Computed values

[r²SCAN] Bi2TiO5 (Pnma), (101) surface, ending in half a plane of O over O, Ti, half a plane of O and Bi, from the bulk band edges: ionization potential (IP) = 6.57 eV
[r²SCAN+rVV10] bismuth selenide (Bi₂Se₃) (C2/m, no. 12), (100) surface, top layer Se, then Bi and Se, from the bulk band edges: ionization potential (IP) = 5.57 eV
[r²SCAN] tetragonal WO₃ (P4/ncc, no. 130), (102) surface, top layer O, then O and W, from the bulk band edges: ionization potential (IP) = 9.15 eV
[r²SCAN+U] TiBO₃ (C2/c, no. 15), (101̄) surface, top layer O, then TiBO, from the bulk band edges: ionization potential (IP) = 4.97 eV